BN, N primary knock-on atom (PKA), hexagonal BN structure, bonded to 3 B, 192-atom cell at 0 K, at r2SCAN+rVV10's lattice, kicked about 3° off [10-10], 57° from pointing at a bonded neighbour, on a line that passes 0.1 Å from the B atom 2.9 Å ahead, one trajectory after a recoil of 32.6 eV | r2SCAN molecular dynamics | t(E<sub>pot</sub>,max): 28.9 fs | PKA displacement magnitude Δr at maximum E<sub>pot</sub>: 2.41 Å | shortest B-B interatomic distance in the supercell during the trajectory: 1.78 Å | minimum B–N pair separation r<sub>min</sub> attained in the simulation box: 1.18 Å | shortest N-N interatomic distance in the supercell during the trajectory: 1.35 Å
hexagonal GaN (space group No. 186), N primary knock-on atom (PKA), wurtzite lattice, 4 Ga nearest neighbours, simulation cell of 192 atoms at 0 K, initial velocity at roughly 3° to [11-20] and 38° to the direction towards a bonded neighbour, along a line passing 0.2 Å from the N atom 3.2 Å in front, a single 15.7 eV recoil event | r2SCAN molecular dynamics | t(E<sub>pot</sub>,max): 78.3 fs | PKA displacement magnitude Δr at maximum E<sub>pot</sub>: 2.37 Å | shortest Ga-Ga interatomic distance in the supercell during the trajectory: 2.72 Å | minimum Ga–N pair separation r<sub>min</sub> attained in the simulation box: 1.45 Å | shortest N-N interatomic distance in the supercell during the trajectory: 1.28 Å
AlF<sub>3</sub>, Al primary knock-on atom (PKA), α-AlF<sub>3</sub> (176 atoms, 0 K), recoil from a site with 6 F neighbours, about 3° from [0001], 52° from the closest bond, line passing 1.4 Å from the F atom 1.1 Å along the path, one MD trajectory after a 9.09 eV kick | r2SCAN molecular dynamics | t(E<sub>pot</sub>,max): 80.5 fs | PKA displacement magnitude Δr at maximum E<sub>pot</sub>: 1.69 Å | shortest Al-Al interatomic distance in the supercell during the trajectory: 2.86 Å | minimum Al–F pair separation r<sub>min</sub> attained in the simulation box: 1.53 Å | shortest F-F interatomic distance in the supercell during the trajectory: 2.23 Å